Computed values

| Compound | Symmetry | Method | Remark | Result |
|---|---|---|---|---|
| AsNi₆Sn | No. 123 | r²SCAN | - | 400–700 nm absorption cross section per volume of a sphere in water in the small-particle limit 19 μm²/μm³; 700–1350 nm absorption cross section per volume of a sphere in water in the small-particle limit 2.7 μm²/μm³ |
| RbKMnCl6 | P312 | r2SCAN+U+rVV10 | - | average QTAIM atomic volume of Rb 29.2 Å^3; average QTAIM atomic volume of K 21.1 Å^3; average QTAIM atomic volume of Mn 8.4 Å^3; average QTAIM atomic volume of Cl 33.1 Å^3 |
| B₃CsO₉Zn₄ | No. 13 | r2SCAN shifted to the HSE06 gap | - | long-wavelength refractive index 1.66; high-frequency dielectric constant 2.75; n at 589 nm 1.67; long-wavelength Δn 0.054; optical birefringence at 589 nm 0.056; Abbe number V_d 58 |
| Ca₂CuO₆Ta | No. 11 | HSE | - | theoretical smallest direct band-gap energy E_g,dir 1.27 eV; theoretical band gap in the presence of spin-orbit coupling 1.03 eV; theoretical E_g^dir (with SOC) 1.27 eV |
| La₃LiMnO₈Sr | No. 38 | r2SCAN+U | - | 5d orbital population per La atom (occupied states) 1.2; occupied La 5d band centre relative to the VBM -2.30 eV; 4f orbital population per La atom (occupied states) 0.2; occupied La 4f band centre relative to the VBM -1.47 eV; 3d orbital population per Mn atom (occupied states) 4.8; occupied Mn 3d band centre relative to the VBM -3.73 eV |
| CeCl₂GeY | No. 156 | r2SCAN+rVV10 | - | m*_DOS (electrons) 1.1 m0; N_c at room temperature 2.8e+19 per cm³; separation between the lowest conduction band and the next one of the same spin 0.00 eV; m_h* (DOS) 20 m0; hole effective density of states (Nv) at room temperature 2.2e+21 per cm³; energy separation to the next valence band of the same spin 0.00 eV |
| AlFe₈Hf₃ | No. 160 | r²SCAN | - | magnetization M 1.25 μB per atom |
| Li₄N₂Sr | No. 141 | HSE | - | theoretical smallest direct band-gap energy E_g,dir 2.07 eV; theoretical band gap in the presence of spin-orbit coupling 1.83 eV |
| C₂NS₃Y₆ | No. 12 | r²SCAN | - | shortest Y–C distance 2.46 angstrom; shortest Y–N distance 2.51 angstrom; shortest Y–S distance 2.79 angstrom |
| Al₄EuPdSi₂ | No. 123 | r²SCAN | - | Im ε_inter at ħω = 0.5 eV 44; Im ε_inter at ħω = 0.75 eV 29; Im ε_inter at ħω = 1 eV 22; Im ε_inter at ħω = 1.25 eV 22; Im ε_inter at ħω = 1.5 eV 23; Im ε_inter at ħω = 2 eV 21 |
| CaP₂Pt₈ | No. 12 | r²SCAN | - | modulus of rigidity (G) 55.4 GPa; tensile modulus 152 GPa; ν 0.37; density 15.5 g/cc; bulk modulus (K) 195 GPa; elastic anisotropy index Aᵁ 0.26 |
| C₁₃H₁₀BrNO | No. 2 | r2SCAN+rVV10 | - | C24 -0.2 GPa; C25 -0.1 GPa; C26 -0.3 GPa; C34 9.9 GPa; C35 -2.9 GPa; C36 -0.1 GPa |
| Ca₂La₂MgO₁₂Ti₃ | No. 1 | r²SCAN | - | C45 -1.0 GPa; C46 -1.2 GPa; C56 -1.6 GPa |
| Ca₂Pt₃Sn | No. 166 | r²SCAN | - | C11 198 GPa; C12 66.6 GPa; C13 86.6 GPa; C33 218 GPa; C44 35.6 GPa; C14 9.1 GPa |
| Hf₂InNi₄Zn | No. 164 | r²SCAN | - | bare plasma frequency ω_pl 4.58 eV; √⟨v_F²⟩ 4.15 ×10⁵ m/s; λ × ρ_0 10.4 ×10⁻¹⁶ Ω m²; lowest plasma frequency ω_p 4.25 eV; largest principal value of ω_p 4.73 eV; figure of merit ρλ along the optimal transport axis 9.59 ×10⁻¹⁶ Ω m² |
| B₄Ru₄Y | No. 142 | r²SCAN | - | Y-4d N(E_F) per eV per Y atom 0.55; Ru-4d N(E_F) per eV per Ru atom 1.26; B-2p N(E_F) per eV per B atom 0.22 |
| K3UO4 | P2/c | r2SCAN+U shifted to the HSE06 gap | - | direct absorption onset at α = 1 μm⁻¹ 4.80 eV; theoretical E_onset − E_g 1.09 eV; direct absorption onset at α = 10 μm⁻¹ 5.39 eV; coefficient of direct absorption for 589 nm light 0.00 per μm; limiting efficiency of a 0.5-micrometre-thick solar cell based on the direct absorption spectrum 0.0 % |
| CsScPuBr6 | C2 | r2SCAN+rVV10 shifted to the HSE06 gap | - | long-wavelength refractive index 2.14; high-frequency dielectric constant 4.59; n at 589 nm 1.75; long-wavelength Δn 0.681; optical birefringence at 589 nm 0.249; direct absorption onset at α = 1 μm⁻¹ 0.90 eV |
| Ba3Ni2Sn7 | Cmmm | r²SCAN | - | Ba-5d N(E_F) per eV per Ba atom 0.49; Ni-3d N(E_F) per eV per Ni atom 0.69; Sn-5s N(E_F) per eV per Sn atom 0.067; Sn-5p N(E_F) per eV per Sn atom 0.52 |
| InNi₃Sn₅ | No. 191 | r²SCAN | - | 400–700 nm absorption cross section per volume of a sphere in water in the small-particle limit 14 μm²/μm³; 700–1350 nm absorption cross section per volume of a sphere in water in the small-particle limit 3.1 μm²/μm³ |
| CH₃NH₃AsO₂·H₂O | No. 4 | r2SCAN+rVV10 shifted to the HSE06 gap | - | direct absorption onset at α = 1 μm⁻¹ 5.33 eV; theoretical E_onset − E_g 0.19 eV; direct absorption onset at α = 10 μm⁻¹ 6.00 eV; coefficient of direct absorption for 589 nm light 0.00 per μm; limiting efficiency of a 0.5-micrometre-thick solar cell based on the direct absorption spectrum 0.0 % |
| Br₆InPaTl | No. 163 | r2SCAN+rVV10 | - | avg. Bader charge (Tl) 0.73 e; avg. Bader charge (In) 0.76 e; avg. Bader charge (Pa) 2.31 e; avg. Bader charge (Br) -0.63 e |
| Ag₃Al₂Ga₈ | No. 12 | r²SCAN | - | L* 91; colour parameter a* 0.00; yellowness (b*) 0.00; C* 0.00 |
| Hf2Rh3Sn2 | R3m | r²SCAN | metallic, and in good metals electrons carry most of the heat | B/G 2.82; longitudinal sound velocity 4.63 km/s; shear sound velocity 2.27 km/s; average speed of sound 2.55 km/s; Debye temperature θ_D 288 K; amorphous limit of the lattice thermal conductivity 0.73 W/(m·K) |
| KRaVS4 | P21/m | r2SCAN+rVV10 shifted to the HSE06 gap | - | n at 589 nm along the indicatrix axis 31° from the crystallographic c axis 2.40; real part of the refractive index at 589 nm with the electric field 13° off the a axis 2.53; refractive index n along [010] at λ = 589 nm 2.57 |
| CsKSiSe2S | C2/m | r2SCAN+rVV10 shifted to the HSE06 gap | - | direct absorption onset at α = 1 μm⁻¹ 3.82 eV; theoretical E_onset − E_g 0.39 eV; direct absorption onset at α = 10 μm⁻¹ 4.33 eV; coefficient of direct absorption for 589 nm light 0.00 per μm; limiting efficiency of a 0.5-micrometre-thick solar cell based on the direct absorption spectrum 0.3 % |
| BaMg4Zn2 | Cmmm | r²SCAN | - | avg. Bader charge (Ba) 1.16 e; avg. Bader charge (Mg) 0.62 e; avg. Bader charge (Zn) -1.81 e |
| RhTeY₃ | No. 11 | r2SCAN+rVV10 | - | maximum ρλ over the transport axes 43.9 ×10⁻¹⁶ Ω m² |
| Au₆HfTi₂ | No. 12 | r²SCAN | - | average QTAIM atomic volume of Hf 12.6 Å^3; average QTAIM atomic volume of Ti 10.5 Å^3; average QTAIM atomic volume of Au 20.8 Å^3 |
| K2PaMoO6 | I4/mmm | r²SCAN | - | energy separation to the next valence band of the same spin 1.98 eV |
| Al₃HfNi₁₂ | No. 123 | r²SCAN | - | maximum ρλ over the transport axes 34.8 ×10⁻¹⁶ Ω m²; spin polarization of the current 12 % |
| Co₃MgO₁₄P₄ | No. 14 | r2SCAN+U | - | ΔE_f -2.27 eV/atom |